Computed values

Formula, Symmetry, Case, Method, Remark, Defect formation energy [eV]
TiSnS3Se, P3m1, "neutral antisite tin on the titanium sublattice, 24-atom cell, chemical potentials of the pure elements", PBE+D3(BJ), -, 2.9
Ti3CN2, P-3m1, "neutral interstitial boron, 24-atom cell, chemical potentials of the pure elements", MACE-MPA-0 (machine-learned potential), -, 2.7
TiMo2ReS8, Pmm2, "neutral sulfur monovacancy (next to 1 Mo and 2 Ti), 24-atom cell, chemical potentials of the pure elements", optB88-vdW, doubtful: it includes the strain energy of another functional's geometry, 2.4
ordered Sc0.5Ga0.5N, R-3m, "neutral gallium monovacancy, in-plane biaxial strain of +1%, (0001) orientation (pseudocubic {111}), 28-atom simulation cell, elemental phases as reference", SevenNet-l3i5 (machine-learned potential), -, 3.3
Ag2S (silver sulfide), Cmcm, "neutral silver self-interstitial, 24-atom supercell at -1% equibiaxial strain parallel to (001), S-rich growth conditions", PBEsol, -, 0.9
LiCaMg2, P4/mmm, "neutral interstitial boron, 32-atom cell, chemical potentials of the pure elements", PET-MAD-S 1.6 (machine-learned potential), -, 1.2
TaNbSi2C4, P3m1, "neutral Nb-on-Si antisite (site 1 of 2), 32-atom cell, from the pure elements", PBEsol, -, 0.5
HfSiO4, Cmmm, "neutral H interstitial, 24-atom cell, from the pure elements", PBEsol, -, 0.7